Formula  Space group  Method  Calculated band gap [eV]
La5P3Te  R3m  HSE06  0.00
GdNbSiN₄  Pna2₁, #33  r²SCAN+rVV10  2.07
HgZnAs₄  C2, #5  HSE06  0.99
Ca2Bi2(PO4)3Cl  P1  HSE06  3.95
PtIrBr₇  C2/m, #12  r²SCAN+rVV10  1.01
V₂W₂O₉  R-3c, #167  r2SCAN  0.00
Al2Sb3F15  P31m  HSE06  6.72
Ba₃SeO₆  R-3, #148  HSE06  4.67